Task: estimate the r²SCAN ΔSCF on r²SCAN+rVV10 geometries result for a surface Ti atom (bonded to 5 O, and to F of the adsorbate; 1.7 Å below the adsorbate-free surface's top heavy atom; Ti-O 1.89 to 2.03 Å, Ti-adsorbate F 2.07 Å) beside intact adsorbed MoF6 on TiO₂(001) (anatase, hydroxylated, terminal OH at 4.7 nm⁻²) (coverage = 0.78/nm2) (remark: its lab check passed, but had no case like this; the real surface's full reconstruction is left out; at best metastable, as a reacted form is lower; less sure for a transition metal in a compound).
Answer: ΔE_B(Ti 2p3/2) relative to the substrate line 0.31 eV, Ti 2p3/2 core-level shift excluding final-state screening, relative to the same line of the substrate 0.19 eV and final-state relaxation term in BE(Ti 2p3/2) − BE(substrate Ti 2p3/2) 0.12 eV

Task: estimate the r²SCAN ΔSCF on r²SCAN+rVV10 geometries result for a surface Ti atom (bonded to 5 N, and to C of the adsorbate; 0.1 Å above the adsorbate-free surface's top heavy atom; one of 2 alike) beside the adsorbed product of the step ZnEt* → Zn* + Et* (earlier: ZnEt2 dissociates at its bond to Et) on clean TiN(100) slab (coverage = 0.86/nm2) (remark: its lab check passed, but had no case like this; the product may have lower forms).
Answer: ΔE_B(Ti 2p3/2) relative to the substrate line 0.40 eV, Ti 2p3/2 core-level shift excluding final-state screening, relative to the same line of the substrate 0.32 eV and final-state relaxation term in BE(Ti 2p3/2) − BE(substrate Ti 2p3/2) 0.08 eV

Q: What does r²SCAN ΔSCF on r²SCAN+rVV10 geometries give for a surface Ti atom (bonded to 8 Si, and to Cl of the adsorbate; 0.1 Å above the adsorbate-free surface's top heavy atom; one of 2 alike) beside reacted SiCl2 (split into Si (on Si and Ti) and 2 × Cl (on Ti)) on clean C54-TiSi₂(001) (coverage = 0.64/nm2) (remark: its lab check passed, but had no case like this; the thin slab distorts; the surface is metastable, as it has a lower form; other products may be lower)?
A: The ΔE_B(Ti 2p3/2) relative to the substrate line is 0.88 eV, the Ti 2p3/2 core-level shift excluding final-state screening, relative to the same line of the substrate is 1.11 eV and the final-state relaxation term in BE(Ti 2p3/2) − BE(substrate Ti 2p3/2) is -0.23 eV.